underdense amorphous InGaZnO4 of density 4.75 g/cm³, O atom (bonded to 1 In, 1 Ga and 1 Zn at 1.86 to 2.09 Å), quenched, defect-free, sample ID 5 / LAK on r²SCAN geometries (remark: such values missed their lab check; a learned potential made the glass) / oxygen-17 quadrupolar coupling C_Q: 5.01 MHz